First-principles data

Pt3Pd3Ge2Si (P-6) by SevenNet-l3i5 (machine-learned potential) => formation energy -0.57 eV per atom